amorphous GeS2, reaction Ge-S + H2O → Ge-OH + H-S of one molecule with one Ge-S bond, at one 2.15 Å bond picked for a low transition state, with the attacked Ge bonded to 3 S, and the leaving S to 2 Ge at an angle of 105° to the bond by transition-state theory on r2SCAN+rVV10 (remark: not checked against measurements; a learned potential made the glass; the attacked bond doesn't fully break; no tunnelling or back reaction) => common logarithm of the preexponential factor A in s⁻¹ (T = 900 °C, zero-point contribution included) 13.4